Calculated properties

[r²SCAN] Cl at an interstitial site in low-density amorphous InGaZnO4, ρ = 4.75 g cm⁻³, charge -1, as a chloride ion, with Cl bonded to Zn at 2.42 Å, In at 2.66 Å (remark: a learned potential made the glass): highest harmonic vibrational frequency of the defect atoms (host fixed) = 192 cm⁻¹, Bader charge of that Cl = -0.67 e